Simulation summary

compound  case  method  remark  ¹⁷O quadrupole coupling C_Q (eQV_zz/h) [MHz]
amorphous InGaZnO4  O atom (bonded to 1 In and 2 Zn at 1.93 to 2.12 Å), defect-free, quenched sample 3  HSE06 on r2SCAN geometries  such values missed their lab check; a learned potential made the glass  4.42